Formula	Symmetry	Case	Method	Remark	Initial-state Hf 4f core-level shift ΔE_B with respect to the perfect crystal for the atom at 2.4 Å from the defect centre [eV]	Initial-state Hf 4f core-level shift ΔE_B with respect to the perfect crystal for the atom at 2.5 Å from the defect centre [eV]	Initial-state Hf 4f core-level shift ΔE_B with respect to the perfect crystal for the atom at 3.4 Å from the defect centre [eV]	Initial-state Hf 4f core-level shift ΔE_B with respect to the perfect crystal for the atom at 4.0 Å from the defect centre [eV]
monoclinic HfO2	P21/c, no. 14	F_O-La_Hf pair, defect charge -2, O site with CN = 3, host d(O–Hf) = 2.04–2.14 Å	r2SCAN	such values missed their lab check, which had only other elements; the frozen core may make Hf's shifts 10 to 20% too large	-0.44	-0.56	-0.26	-0.53